- rhombohedral BiLi₁₂O₁₆Ta₃ in R3m: PBEsol0 (remark: doubtful: it includes the strain energy of another functional's geometry) enthalpy of mixing ΔH_mix from the I4̄3m end members Li₃BiO₄ and Li₃TaO₄ 0.814 meV atom⁻¹